Computed values

## Au6Zn8Ga [R-3], (0001) surface, 10.7 Å film
DFT (LDA) results
remark: doubtful: it includes the strain energy of another functional's geometry
specific surface energy: 1.32 J/m2

## tetragonal RhTi$_2$Si$_2$ [P4/mbm, No. 127]
MS-PBEl results
density of states N(E) averaged over approximately E$_F$ ± 0.4 eV: 0.498 states/eV per atom

## hexagonal GaAgSc [P-6m2, No. 187], neutral antisite Ag on the Ga sublattice, 36-atom cell
DFT-r2SCAN results
density of states N(E) averaged over approximately E$_F$ ± 0.4 eV: 0.576 states/eV per atom

## triclinic BiTe$_2$Br$_4$ [P-1, No. 2], I on the Te site (site 2 of 2), 1 in 8
rVV10 results
substitution energy: 0.04 eV

## tetragonal Ir$_3$HfSc$_2$ [P4/mmm, No. 123], (101) surface plane, 11.9 Å film
PET-OMAD-S (machine-learned potential) results
specific surface energy: 2.27 J/m2

## tetragonal MnNaRb$_2$F$_6$ [I4/mmm, No. 139], (100) surface plane, 11.7 Å film
DFT-PBEsol results
net spin moment: 0.40 Bohr magnetons per atom

## orthorhombic ZrCs$_2$Se$_3$ [Cmcm, No. 63]
DFT-HSE06 results
a: 13.34 angstrom
unit-cell parameter b: 9.579 angstrom
cell length c: 7.177 angstrom

## monoclinic ZrHfSSe$_3$ [Cm, No. 8], two-dimensional structure, 3 layers
DFT (LDA) results
E$_{vac}$ − E$_{VBM}$: 5.89 eV

## In5GaP4Sb2 [Pm], Al substituting for In (site 1 of 5), 1 in 10
DFT-HSE06 results
remark: doubtful: it includes the strain energy of another functional's geometry
substitution energy: -0.49 eV

## cubic IrYCa [F-43m, No. 216], (110) surface plane, 7.1 Å film
DFT-HSE06 results
remark: doubtful: the gap is so narrow that the bands may be crossed or inverted
theoretical smallest direct gap: 0.159 eV

## Ca2PdAu, (110) film, about 10 Å thick, with Ba for the outermost Ca
MS-B86bl results
density of states N(E) averaged over approximately E$_F$ ± 0.2 eV: 0.586 states/eV per atom

## tetragonal In$_5$PtZr [P4/mmm, No. 123]
TM results
density of states N(E) averaged over approximately E$_F$ ± 0.4 eV: 0.466 states/eV per atom